| Compound | Case | Functional | Result |
|---|---|---|---|
| transition state of the gas-phase oxygen transfer Rh(hfac)(CO) + N2O → RhO(hfac)(CO) + N2 | triplet path; hfac: hexafluoroacetylacetonate | ωB97X-D3(BJ) | magnitude of the imaginary frequency 208 cm-1; Rh-N distance (additional bond between the two reactants) 2.44 Å; Rh-N Mayer bond order (additional bond between the two reactants) 0.33; total Hirshfeld charge on the first reactant's atoms 0.31 e; net spin population on the first reactant's atoms 0.99 |
| transition state of the gas-phase ligand exchange Sn(CH3)4 + Si(CH3)3(N(CH3)2) → Sn(N(CH3)2)(CH3)3 + Si(CH3)4 | singlet PES | ωB97X-D3(BJ) | magnitude of the imaginary frequency 195 cm-1; total Hirshfeld charge on the first reactant's atoms -0.05 e |